ordered GaP0.2As0.4Sb0.4(010) (space group Cm), 6.1 Å thick layer by HISS => calculated lowest direct bandgap 1.114 eV
Tb2Ni2Sn (space group P4/mbm) by MS-B86bl => DOS within ~0.2 eV of EF 0.850 states/eV per atom, near-EF spin polarization -17.57 %, maximum local spin moment 5.869 Bohr magnetons